Calculated properties

Calculations on tetragonal TaCuAg2Te4 (space group P-42m) with MS1 yield a cell volume per atom of 30 Å³/atom. Calculations on orthorhombic Ti<sub>4</sub>Ru<sub>2</sub>Fe<sub>4</sub>Ir<sub>2</sub>Zn<sub>3</sub>Ga (space group #42) with PBEsol yield a cell volume per atom of 13 Å³/atom.